First-principles data

When tetragonal zirconium copper antimonide (Zr2CuSb3) (P-4m2) is calculated with anisotropic Eliashberg theory in PBEsol, the superconducting temperature by anisotropic Eliashberg theory is 0.6 K.